DFT results

Task: estimate the r2SCAN+rVV10 result for HfCl4 adsorbed on a full inhibitor layer of bis(dimethylamino)dimethylsilane (bound by SiMe2(NMe2)2 + H* → SiC4H12N* + C2H7N; 2.0 per nm²) on (0001) surface of β-Si3N4 with 6.0 OH and 6.0 NH groups per square nanometre (1.50 nm² supercell) (remark: the slab has a lower form).
Answer: nearest-neighbour distance from the molecule's Hf to inhibitor N 2.48 Å, Δz of the precursor's Hf from the undisturbed layer's top heavy atom, positive above it 2.1 Å and sum of the Bader net atomic charges over the adsorbed molecule -0.08 e

Task: estimate the r2SCAN+rVV10 result for tetrakis(dimethylamido)hafnium adsorbed on a full inhibitor layer of 1,2,4-triazole (bound by triazole + OH* → C2H2N3* + H2O; 4.2 per nm²) on amorphous HfO2 with 6.7 OH per nm² (1.19 nm² cell) (remark: one patch of a glass that a learned potential made).
Answer: nearest-neighbour distance from the molecule's Hf to inhibitor N 2.44 Å, Δz of the precursor's Hf from the undisturbed layer's top heavy atom, positive above it 1.5 Å and sum of the Bader net atomic charges over the adsorbed molecule 0.02 e

Task: estimate the r2SCAN+rVV10 result for tetrakis(dimethylamido)hafnium adsorbed on a full inhibitor layer of pyrrole (bound by pyrrole → C4H4N* + ½ H2; 4.0 per nm²), less one molecule per cell, on bare Cu(111) (1.48 nm² cell) (remark: the inhibitors move aside, over an unknown barrier).
Answer: nearest-neighbour distance from the molecule's Hf to inhibitor N 2.43 Å, closest approach of the molecule's N to any surface Cu atom 2.07 Å, Δz of the precursor's Hf from the undisturbed layer's top heavy atom, positive above it -0.4 Å and sum of the Bader net atomic charges over the adsorbed molecule 0.29 e